{"compound": "AgLiTaNbO6", "space_group": "R3, No. 146", "system": "uniaxial [0001] strain of +1%", "method": "GGA-PBEsol", "remark": "doubtful: it includes the strain energy of another functional's geometry", "energy difference ΔE with respect to the unstrained lattice [meV per atom]": 2.422}
{"compound": "ordered Ge0.25Si0.75O2", "space_group": "Immm, No. 71", "system": "-4.5% strain along the [010] axis, no transverse cell relaxation", "method": "PET-OMat-S (machine-learned potential)", "energy difference ΔE with respect to the unstrained lattice [meV per atom]": 32.43, "uniaxial stress (tension positive) [GPa]": -29.30}
{"compound": "Li6S2HI", "space_group": "C2, No. 5", "system": "+3% biaxial (001) strain at constant perpendicular cell length", "method": "MACE-MPA-0 (machine-learned potential)", "energy difference ΔE with respect to the unstrained lattice [meV per atom]": 6.496, "direction-averaged in-plane stress σip (positive for tension) [GPa]": 1.770}
{"compound": "CoPtNi", "space_group": "P3m1, No. 156", "system": "+1.5% strain along the [11-20] axis, no transverse cell relaxation", "method": "EAM (force field)", "energy difference ΔE with respect to the unstrained lattice [meV per atom]": 2.382, "uniaxial stress (tension positive) [GPa]": 4.096}